DFT results

| Crystal | Case | Theory | Remark | Transition level above valence band of monoclinic HfO2 (0/-1) [eV] |
|---|---|---|---|---|
| interstitial H near the monoclinic HfO2(001)/amorphous SiO2 interface | host a-SiO2, depth from interface 2: 3.2 Å, bonded neighbors: 1 O at q = +1, 1 Si at q = -1 | r2SCAN meta-GGA | one site in one model; a metastable level in HSE06; its depth differs with its charge; the same calculation in HSE06 missed its lab check | 2.56 |